monoclinic HfO2 (space group P21/c), Hf-site Sr (Sr_Hf), M_tot = 0 μ_B at q = 0, M_tot = 1 μ_B at q = -1, metastable state at q = -1 by hybrid DFT (HSE06) (remark: one charge is never the lowest (negative U); the carrier changes its orbital on the way; one vibration describes it poorly; the host also self-traps holes; from an extrapolated curve; such barriers missed their lab check, and real ones can be far lower) → classical barrier for hole capture at charge state -1 (configuration-coordinate diagram) 0.66 eV, activation barrier for capture of a hole at charge -1, Marcus model 0.21 eV
Si-I, Te–Au complex (Te_Si–Au_Si), total magnetic moment 1 μB for q = 0 and 0 μB for q = -1 by DFT (r2SCAN) (remark: the carrier changes its orbital on the way; from an extrapolated curve; such barriers missed their lab check, and real ones can be far lower) → classical barrier for hole capture at charge state -1 (configuration-coordinate diagram) 0.72 eV